First-principles data

crystal & space group & functional & remark & enthalpy of mixing ΔH_mix from the Fm-3m end members Rb2NaAlH6 and Cs2NaAlH6 [meV per atom] \\
\hline
AlCsH6NaRb & F-43m, no. 216 & LDA & doubtful: it includes the strain energy of another functional's geometry & 3.660 \\